Calculated properties

TiZr$_{3}$O$_{8}$ in I$\bar{4}$2m by GGA-PBE => alloy formation enthalpy from the P42/nmc parent compounds ZrO$_{2}$ and TiO$_{2}$ -29.37 meV atom⁻¹